DFT results

## a single V adatom on Ti(0001)
GGA-PBEsol results
remark: the program warned about an electronic state
shortest interatomic distance to Ti at the equilibrium adsorption site (lowest in energy): 2.46 Å
h_ad at the global-minimum site (zero at the clean surface's outermost atom): 1.74 Å
size of the adatom's Hirshfeld spin moment at its lowest-energy binding site: 2.33 μ_B